Calculated properties

Compound	Symmetry	Theory	Calculated min. direct gap [eV]
RbReO₄	I4₁/a, tetragonal	HSE06	5.64